DFT results

zinc monoxide (P63mc, No. 186), wurtzite-type, uniaxial tension along [0001] superimposed on a constant 8 GPa hydrostatic pressure, other stresses relaxed, stress and strain excluding the hydrostatic preload; RPBE (remark: not checked against measurements); ideal tensile strength (first peak of the true stress): 30.0 GPa; engineering tensile strain at the peak stress: 18.9 %